Simulation summary

Ni2Co3Ru2(010) surface (Cm, No. 8), 5.3 Å thick layer by r²SCAN (remark: doubtful) → surface energy γ 2.54 J/m^2
Ni4MnGe(100) surface (C2/m, No. 12), 15.0 Å thick layer by PBEsol → net magnetic moment μ 0.63 μB/atom
AlGaHf(100) surface (P4/nmm, No. 129), 5.8 Å thick layer by HSE06 → WF 4.11 eV
Zn5MgS3Te3 (P3m1, No. 156) by HSE06 → calculated largest spacing between adjacent energy levels near the Fermi level 1.432 eV, calculated gap between the highest occupied and lowest unoccupied levels 1.432 eV